Calculated properties

With r2SCAN meta-GGA, we obtain for zinc-blende HgTe (under uniaxial strain of +1.6% in the [001] direction) an energy relative to the unstrained cell of 0.401 meV/atom and a uniaxial stress, positive in tension of 0.345 GPa. Calculations on Al2NP (space group P3m1) ((0001) plane strained biaxially by +1.2%) with DFT (PBEsol) yield an energy relative to the unstrained cell of 3.054 meV/atom and a mean in-plane stress, positive in tension of 2.718 GPa.